Calculated properties

Task: estimate the rev-vdW-DF2 result for HCOOH(ads) → CHOH(ads) + O(ads) on Mo(110) at a Br precoverage of 5.3 nm⁻² (slab cell with a surface area of 1.12 nm²) (remark: this method missed its lab check on clean surfaces' barriers; the layer rearranges into a higher form than its reference, and a lower one may exist; an adsorbed state may be short-lived; the barrier may be too high, as the path starts above the reactants' lowest state).
Answer: reverse activation barrier from the separately adsorbed products 1.21 eV